First-principles data

| crystal | space group | system | theory | remark | result |
|---|---|---|---|---|---|
| monoclinic CoCuAl5 | Cm, monoclinic | +2.4% uniaxial strain along [010], other dimensions held | DFT (r2SCAN) | - | average DOS within approximately ±0.2 eV of the Fermi level 0.337 states/eV per atom; ΔE vs. the undeformed cell 6.096 meV per atom; stress along the uniaxial loading direction (positive for tension) 5.643 GPa |
| trigonal CSi3 | P3m1, trigonal | +1% biaxial strain in the (0001) plane | r²SCAN+rVV10 | - | average DOS within approximately ±0.2 eV of the Fermi level 0.138 states/eV per atom |
| hexagonal InS | P6_3mc, hexagonal | - | DFT-PBE | doubtful | average DOS within approximately ±0.2 eV of the Fermi level 0.506 states/eV per atom; average Fermi velocity 5.217 10⁵ m/s |
| orthorhombic ZrTi2N3 | Immm, orthorhombic | +0.5% biaxial strain in the (001) plane | DFT-PBEsol | - | average DOS within approximately ±0.2 eV of the Fermi level 0.413 states/eV per atom; ΔE vs. the undeformed cell 0.810 meV per atom; average in-plane normal stress (+ tensile, − compressive) 2.795 GPa |
| tetragonal ordered CoGe0.5Si0.5 | P4/mmm, tetragonal | - | WC | - | average DOS within approximately ±0.2 eV of the Fermi level 0.552 states/eV per atom; average Fermi velocity 3.698 10⁵ m/s; spin polarization near the Fermi level -16.51 %; maximum atom-resolved spin moment 0.488 μB |
| cubic LaZn | Pm-3m, cubic | - | WC | - | average DOS within approximately ±0.2 eV of the Fermi level 1.003 states/eV per atom; average Fermi velocity 4.439 10⁵ m/s; unscreened plasma energy averaged over polarisation directions 5.113 eV; directionally averaged resistivity–mean free path product 10.63 10⁻¹⁶ Ω m² |
| trigonal ZrPt2Se6 | P-3m1, trigonal | +2% uniaxial strain along [1-100], other dimensions held | PBE+D3(BJ) | - | average DOS within approximately ±0.2 eV of the Fermi level 0.149 states/eV per atom; ΔE vs. the undeformed cell 3.921 meV per atom; stress along the uniaxial loading direction (positive for tension) 2.892 GPa |
| tetragonal Ru2Cu | I4/mcm, tetragonal | - | DFT-PBEsol | - | average DOS within approximately ±0.2 eV of the Fermi level 1.105 states/eV per atom |
| tetragonal SrSnP | P4/nmm, tetragonal | - | DFT-PBE | - | average DOS within approximately ±0.2 eV of the Fermi level 0.275 states/eV per atom |
| tetragonal Th2SbN2 | I4/mmm, tetragonal | -1% biaxial strain in the (001) plane | DFT-PBEsol | - | average DOS within approximately ±0.2 eV of the Fermi level 0.196 states/eV per atom; ΔE vs. the undeformed cell 2.630 meV per atom; average in-plane normal stress (+ tensile, − compressive) -1.952 GPa |
| PdCuAuSn | Pmm2 | - | DFT-PBEsol | - | average DOS within approximately ±0.2 eV of the Fermi level 0.366 states/eV per atom |
| rhombohedral SrSm | R-3m, rhombohedral | on the lattice of CaSm | DFT-PBEsol | - | average DOS within approximately ±0.2 eV of the Fermi level 5.177 states/eV per atom; average Fermi velocity 0.838 10⁵ m/s; spin polarization near the Fermi level 81.59 %; maximum atom-resolved spin moment 5.887 μB |
| Ta2NbP3 | P-6 | - | DFT (r2SCAN) | - | average DOS within approximately ±0.2 eV of the Fermi level 0.386 states/eV per atom |
| WC-type VN | - | +3% uniaxial strain along [1-100], other dimensions held | rSCAN | - | average DOS within approximately ±0.2 eV of the Fermi level 0.116 states/eV per atom |
| Co3NiSi4 | R3 | on the lattice of Co3PdSi4 | DFT (LDA) | - | average DOS within approximately ±0.2 eV of the Fermi level 0.417 states/eV per atom |
| B27 TiSi | - | at 7.5 GPa | PW91 | - | average DOS within approximately ±0.2 eV of the Fermi level 0.280 states/eV per atom |